Calculated properties

KAs2 (C2/m)
functional: DFT (PBEsol)
remark: without LO-TO splitting
top zone-centre optical mode: 277 cm⁻¹

Ag2AuVTe4 (P-42m, #111)
functional: DFT (r2SCAN)
lattice parameter along the a axis: 6.439 Å
lattice parameter c: 6.165 Å
calculated density: 6.328 g/cm³
avg. NN distance rNN: 2.657 Å
mean nearest-neighbour (NN) distance of gold for a coordination number of 4: 2.685 Å

MnFe4Co2Ni (I4/mmm, #139), neutral V_Mn, 32-atom cell, chemical potentials of the pure elements
functional: DFT (r2SCAN)
E_f: 1.12 eV

Ag3Ga2AlS6 (I-4, #82)
functional: DFT (PBEsol)
conduction-band effective mass: 0.16 m₀